With r2SCAN+U, we obtain for RbAg2FeV2O8 [P-3] a strongest infrared line of 729 cm⁻¹, a strength of the strongest infrared line of 6853 km/mol per formula unit, a strength per volume of all the infrared lines of 70.74 km/mol per Å³, a share of the strongest infrared line in the strength of all of 50 % and a highest vibration at Γ, without the longitudinal shift of 925 cm⁻¹.